DFT results

Q: What does rev-vdW-DF2 give for CH3CO* → CH2CO* + H* on Co(0001)?
A: The C–H distance in the transition state, breaking bond is 1.55 Å, the magnitude of the TS imaginary frequency with the slab atoms held fixed is 922 cm⁻¹, the net atomic Bader charges summed over the adsorbate in the transition state is -0.70 e and the zero-point vibrational energy correction to the forward reaction barrier is -0.15 eV.

Task: estimate the optB88-vdW//r2SCAN+rVV10 result for MoCl5 adsorbed on a full inhibitor layer of benzaldehyde (bound by benzaldehyde → C7H5O* + ½ H2; 2.0 per nm²) on pristine Mo(110) (cell footprint 1.54 nm²) (remark: not checked against measurements).
Answer: molecular adsorption energy, E(surface + molecule) − E(surface) − E(molecule) -2.43 eV

Q: What does HSE06 on r2SCAN+rVV10 geometries give for perovskite SrTiO3 with 4 Ca for Sr in 8 formula units (one quasi-random cell, (001) film at 0% biaxial strain, space group Pm) (remark: not checked against measurements; for one orientation of the dopants)?
A: The computed VBM–CBM gap is 3.59 eV.

Q: What does PBEsol at r2SCAN's lattice give for Li on Al's site next to interstitial H in wurtzite AlN (P63mc) (charge 0, Cs but nearly C3v symmetry, local vibrational mode: the only one, mainly a stretch of N-H)?
A: The harm. freq. is 3429 cm⁻¹.

Q: What does r2SCAN+rVV10 give for the rearranged hydroxylated (OH-terminated) hexagonal La2O3(0001) surface at an adsorbed HCl coverage of 6.7 nm⁻² (simulation cell with a 1.20 nm² cross-section parallel to the surface) (remark: a rebuilt layer, which a real surface needn't reach)?
A: The average Bader atomic charge before the modification, for lifted surface O bonded to 1 of the added H is -1.38 e, the mean Bader charge after the modification, lifted surface O bonded to 1 H of the added atoms is -1.31 e, the average length of the intact O–La back bonds before surface modification (lifted surface O bonded to 1 added H) is 2.411 Å and the O–La bond length following modification, averaged over the intact back bonds of raised surface O bonded to 1 added H is 2.556 Å.

Q: What does r2SCAN on HSE06 geometries give for yttrium on the silicon site in 4H-SiC (P63mc) (4H polytype, charge 0, spin 1/2, on the quasi-cubic site of Si, about Cs symmetry, nucleus: C with 3 Si at 1.81 to 1.83 Å and 1 Y at 2.20 Å, 3.77 Å from the atom with the most spin, mean of 2 alike) (remark: in a test radical the isotropic part was over 25% off the all-electron value)?
A: The ¹³C Fermi contact term a is 5.41 MHz and the dipolar ¹³C hyperfine coupling constant T (A∥ = a_iso + 2T) is 4.83 MHz.

Task: estimate the r2SCAN+rVV10 result for polar orthorhombic ZrO2 (space group 29) with a cation-site Ti fraction of 12.5% ((001) film, biaxial strain ε = -2%, one quasi-random cation arrangement in a Zr28Ti4O64 cell) (remark: not checked against measurements).
Answer: mean strain-clamped static permittivity, electronic plus ionic 27.0, film k value (static, out-of-plane, fixed strain) 30.3, one third of the trace of the optical dielectric tensor 5.31, εa at fixed strain (static, long axis) 23.1, static relative permittivity εr along the b axis at constant strain 27.7 and static dielectric constant along the polar c axis at fixed strain 30.3

Q: What does ωB97M(2)//PBE0-D3(BJ) give for the gas-phase reaction La(NEtMe)3 → LaH(NEtMe)2 + MeN=CHMe (remark: not checked against measurements)?
A: The heat of reaction at 298 K (ΔH, negative if exothermic) is 173.1 kJ/mol.

Task: estimate the LAK on r2SCAN geometries result for a Ga atom (neighbours O at 1.84, 1.86 and 1.96 Å; H at 1.58 Å; nearest metal In at 2.80 Å; 1.58 Å from the defect) at an O vacancy holding two H (charge 0; as two H on metals; the missing O was bonded to 2 In and 1 Ga; nearest metals Ga at 1.8 Å, In at 2.3 Å, In at 2.4 Å, Ga at 3.2 Å and Ga at 3.4 Å) in low-density amorphous InGaZnO4 (5.24 g/cm³) (remark: such values missed their lab check; a learned potential made the glass).
Answer: C_Q (e²qQ/h) of ⁷¹Ga 24.6 MHz and asymmetry ηQ of the quadrupole coupling tensor 0.11

Task: estimate the ωB97M-V//ωB97X-D3(BJ) result for the gas-phase dissociation WOF4(NHMe2)⁻ → WF4(NHMe2) + O⁻ (remark: not checked against measurements).
Answer: D(0 K) 7.41 eV

Q: What does CCSD(T)//ωB97X-D3(BJ) give for the formation of the ZrO(OH)⁺/OH⁻ ion pair in electron collisions with free ZrO(OH)2 molecules (remark: not checked against measurements)?
A: The thermodynamic energy threshold E_thr at 0 K is 10.18 eV.

Task: estimate the r2SCAN+rVV10//rev-vdW-DF2 result for the reaction Ru(PhEt)(chd)* → Ru(PhEt)* + chd* on Ru(0001) precovered with 5.0 O per nm² (1.59 nm² cell, PhEt: ethylbenzene, chd: 1,3-cyclohexadiene) (remark: the same calculation in rev-vdW-DF2 missed its lab check on clean surfaces' barriers; DFT didn't follow the whole path).
Answer: Ea from the adsorbed reactant 3.98 eV and transition-state energy relative to the gas-phase reactant 1.77 eV